Calculated properties

Task: estimate the MACE-MPA-0 (machine-learned potential) result for yttrium on the indium site in Ti3InN [Pm-3m] (1/8 substitution).
Answer: substitutional energy 1.78 eV

Q: What does LDA give for lead on the gallium site in InGaSSe [C2/m] (1/6 substitution) (remark: doubtful: it includes the strain energy of another functional's geometry)?
A: The substitutional energy is 0.94 eV.

Task: estimate the PBEsol result for gold on the palladium site (site 1 of 2) in Pd2In [Pnma] (1/16 substitution).
Answer: substitutional energy 0.32 eV

Task: estimate the HSE06 result for Au substituting for Ir in A15 V3Ir [Pm-3n] (1 in 8).
Answer: substitutional energy 2.39 eV

Task: estimate the r2SCAN+SOC result for gallium on the zinc site in RhPt3Zn4 [P4/mmm] (1/16 substitution) (remark: doubtful: it includes the strain energy of another functional's geometry).
Answer: substitutional energy -0.25 eV

Task: estimate the HSE06 result for silicon on the arsenic site (4-fold site) in YCuAs2 [C2/m] (1/16 substitution) (remark: doubtful: the cells may differ in a second way, such as a distortion that only some of them made, so their differences needn't come from the stated change).
Answer: substitutional energy 1.36 eV

Task: estimate the r2SCAN+rVV10 result for arsenic on the selenium site (site 3 of 4) in TiMo3Se8 [Pmm2] (1/16 substitution).
Answer: substitutional energy 1.53 eV

Q: What does r2SCAN give for zirconium on the vanadium site (site 1 of 3) in V5S8 [C2/m] (1/10 substitution)?
A: The substitutional energy is -2.14 eV.